## MgAg14Sn in P4/mmm
DFT (r2SCAN) results
field gradient Vzz (Mg): -0.35 ×10²¹ V/m²
field gradient's asymmetry (Mg): 0.00
quadrupole coupling size (Mg): 1.68 MHz
highest NQR line (Mg): 0.505 MHz

## Ir3NbTi4 in #47
DFT (r2SCAN) results
field gradient Vzz (Nb): -7.19 ×10²¹ V/m²
field gradient's asymmetry (Nb): 0.29
quadrupole coupling size (Nb): 55.6 MHz
highest NQR line (Nb): 9.20 MHz